Calculated properties

Compound	Symmetry	Case	Theory	Remark	Substitution energy E_sub [eV]
Ga6N5P	Cm, #8	C substituting for N (site 3 of 5), 1/10 substitution	r²SCAN	doubtful	2.1
Rb2BrI	P4/mmm	Se substituting for I, 1 in 8	PW91	-	2.5